Calculated properties

According to DFT-HSE06, a Cr–B defect pair (Cr_{i}–B_{Si}) in diamond cubic Si in Fd-3m (charge +1, spin 2, about Cs symmetry, nucleus: Si with 1 B at 2.09 Å and 3 Si at 2.39 Å, 4.32 Å from the atom with the most spin) (remark: the isotropic part lacks core polarization) has a ²⁹Si A-tensor principal component of least magnitude of -8.16 MHz, a ²⁹Si hyperfine parameter A2 (principal values ordered by magnitude) of -8.26 MHz and a silicon-29 hyperfine interaction along the principal axis of strongest coupling of -9.36 MHz.